First-principles data

| Compound | Symmetry | Case | Functional | Remark | Result |
|---|---|---|---|---|---|
| LuTl$_3$ | No. 221 | - | r²SCAN | doubtful | density of states N(E) averaged over approximately E$_F$ ± 0.2 eV 0.465 states/eV per atom |
| titanium orthosilicate | No. 216 | - | GGA-PBEsol | - | lowest zone-center optical phonon frequency (negative if imaginary) 19.06 1/cm; mean clamped-ion dielectric constant 2.597; long-wavelength index of refraction (isotropic average) 1.612; extraordinary minus ordinary refractive index 0.000 |
| BiSbS3 | - | sheet, -0.75% uniaxial strain in its plane, at right angles to a shortest lattice vector | HSE06@PBE | doubtful | ionization energy 6.33 eV |
| Tl$_2$In$_2$IClBr$_2$ | No. 99 | - | PET-OMat-S (machine-learned potential) | - | formation energy per atom -0.83 eV/atom |